Computed values

Formula & Symmetry & System & Method & Remark & Result \\
\hline
orthorhombic BaCaAl$_{8}$ & Cmmm & keeping the BaSrAl$_{8}$ lattice & DFT (PBE) & - & calculated band gap 0.0 eV \\
orthorhombic ScPb$_{2}$TaO$_{6}$ & Imm2 & ordered Pmm2 structure with 100% unlike-atom pairs & DFT (PBEsol) & - & density 9.004 g/cc; nearest-neighbor distance averaged over all atoms 2.064 angstrom; cell length a 5.758 angstrom; lattice parameter b 8.094 angstrom; lattice constant c 5.828 angstrom \\
cubic ZnFeCr$_{4}$S$_{8}$ & F-43m & - & MACE-MPA-0 (machine-learned potential) & not the ground state & longitudinal sound velocity v$_{l}$ (polycrystalline) 5.341 km s⁻¹; polycrystalline transverse sound velocity 2.889 km s⁻¹; elastic Debye temperature θ$_{D}$ 367.0 K \\
HgS & P63mc & -1.5% biaxial strain in the (10-10) plane, other dimensions held & DFT (PBEsol) & - & strain energy 5.000 meV per atom; mean in-plane stress σ$_{∥}$ (positive = tensile) -2.093 GPa \\
NiSc & Pm-3m & -1.5% biaxial strain in the (001) plane & DFT-LDA & doubtful & strain energy 4.552 meV per atom \\
monoclinic GeSi$_{2}$N$_{4}$ & Pm & uniaxial strain ε = +1.5% along [100] & DFT (PBEsol) & - & cell length a 7.874 angstrom; lattice parameter b 2.962 angstrom; lattice constant c 7.754 angstrom; density 3.931 g/cc; nearest-neighbor distance averaged over all atoms 1.758 angstrom; min. Ge–1NN distance 1.798 angstrom \\
rhombohedral Ga$_{3}$In$_{2}$N$_{5}$ & R-3m & - & DFT (PBE) & doubtful: it includes the strain energy of another functional's geometry & formation enthalpy 0.2 eV atom⁻¹ \\
monoclinic Ag$_{3}$Au$_{2}$InSn$_{2}$ & Pm & uniaxial strain ε = -2.4% along [001] & DFT (r2SCAN) & - & cell length a 5.671 angstrom; lattice parameter b 4.244 angstrom; lattice constant c 6.947 angstrom; density 10.76 g/cc; nearest-neighbor distance averaged over all atoms 2.828 angstrom; min. Ag–1NN distance 2.821 angstrom \\
Mo4S7Se & P3m1 & at 1 GPa & HSE06@PBE & - & calculated direct band gap 1.927 eV \\
cotunnite (lead chloride) & Pnma & +4.5% (001) biaxial strain & DFT (r2SCAN) & doubtful & hole effective mass m$_{h}$* harmonically averaged over directions 3.802 m₀ \\
Y8Co5C12 & C2/m & - & DFT (PBE) & - & formation enthalpy -0.3 eV atom⁻¹ \\
tetragonal ScAlN$_{2}$ & P4/mmm & uniaxial strain ε = -2% along [100] & PET-OMat-S (machine-learned potential) & - & minimum optical phonon frequency ω$_{min}$ at the Γ point (imaginary modes negative) 70.22 cm-1 \\
cubic Ca$_{3}$Pb & Pm-3m & uniaxial strain ε = +0.8% along [001] & AM05 & - & calculated band gap 0.0 eV \\
tetragonal ScAg$_{4}$ & I4/m & - & rSCAN & - & D(E$_{F}$) 0.346 states/eV per atom \\
rhombohedral GeSn$_{3}$S$_{7}$Te & R3m & - & SevenNet-0 (machine-learned potential) & - & volume per atom 25 A^3/atom \\
tetragonal NaBiSSe & I4$_{1}$md & -1.5% (110) biaxial strain & DFT (PBEsol) & doubtful: the k-points may have missed a band edge, or a crossing of bands & m$_{e}$* 0.13 m₀ \\
trigonal W$_{3}$MoSe$_{4}$Te$_{4}$ & P3m1 & -3% (0001) biaxial strain, out-of-plane dimension fixed & HSE06@PBE & - & calculated direct band gap 1.450 eV \\
Pb2ZrTiO6 & Pmm2 & -4.5% uniaxial strain along [010], other dimensions held & PBEsol0 & - & calculated band gap 4.0 eV \\
HgGeSe$_{3}$ & - & sheet & DFT (PBEsol) & doubtful & mean bond length between the Hg site and its 6 nearest neighbours 2.778 angstrom \\
tetragonal SnGeTe$_{2}$ & P4/mmm & +2% (001) biaxial strain & DFT (r2SCAN) & - & volume per atom 31 A^3/atom \\
tetragonal Co$_{2}$Rh & I4/mcm & - & PET-OMat-S (machine-learned potential) & - & formation enthalpy 0.4 eV atom⁻¹ \\
rhombohedral Mg$_{2}$HfSiO$_{6}$ & R3 & uniaxial strain ε = -1.2% along [0001] & DFT (PBE) & - & strain energy 1.102 meV per atom; uniaxial stress (tension positive) -2.538 GPa \\
ilmenite TiFeO$_{3}$ & - & +2.4% (0001) biaxial strain, out-of-plane dimension fixed & DFT-LDA & - & magnetic moment per atom 0.8 Bohr magnetons per atom \\
monoclinic CaHfPd$_{4}$P$_{4}$ & C2/m & - & PW91+SOC & - & density of states N(E) averaged over approximately E$_{F}$ ± 0.2 eV 0.296 states/eV per atom \\